When the reaction Ge-H* + TiCl4 → Ge-TiCl3* + HCl (ligand exchange on a hydrogen-ended surface) on Ge(111), with one H on each top Ge atom (1.25 nm² cell) is calculated with rev-vdW-DF2//r2SCAN+rVV10 (remark: not checked against measurements), the adsorption energy before reaction (negative if bound) is -0.29 eV, the reaction energy from separated reactants to separated products is 0.82 eV, the energy of reaction from isolated reactants to adsorbed products, before any product desorbs is 0.65 eV and the product desorption energy is 0.16 eV.
When an In atom (with a share of the trapped electrons; neighbours O at 2.16, 2.17 and 2.21 Å; nearest metal Zn at 2.77 Å; 1.7 Å from the defect) at an O vacancy (charge 0; the missing O was bonded to 2 In and 2 Zn; nearest metals In at 1.7 Å, Zn at 1.9 Å, Zn at 2.1 Å, In at 2.9 Å and Zn at 3.2 Å) in amorphous In-Zn-O with In:Zn = 1:5 is calculated with r²SCAN (remark: not checked against measurements; a learned potential made the glass; it may ionize in a larger cell; with the core hole its sign may differ), the In 1s binding energy shift in the initial-state approximation, relative to the In mean in the pristine film is 0.36 eV and the initial-state In 1s core-level binding energy shift relative to the same atom in the defect-free structure is -0.03 eV.
When B replacing the dangling-bond Si (backed by two Si and one O) near HfSiO4 on Si(001) (0.6 Å into the Si from interface 2, the lower (001) face of Si against HfSiO4) is calculated with HISS (remark: one site in one model; shallow levels aren't counted), the stable charge state throughout the Si band gap is 0.00 e.
We ran r2SCAN+rVV10 on a shorted capacitor of polar (Pca21) ZrO2 (111) between Ru(0001) electrodes (10 cation planes thick, hcp Ru strained to fit the film, abrupt single-domain model, polarization counted from cubic fluorite, at the interface that the polarization points toward) (remark: not checked against measurements) and found that its area-normalised count of contacts from film oxygen to electrode ruthenium is 6.6 per nm², its shortest O(film)–Ru(electrode) distance is 2.03 Å, its mean separation of film O and electrode Ru atoms in contact across the interface is 2.08 Å, its area-normalised count of contacts from film zirconium to electrode ruthenium is 30.6 per nm², its shortest Zr(film)–Ru(electrode) distance is 2.97 Å and its mean separation of film Zr and electrode Ru atoms in contact across the interface is 3.36 Å.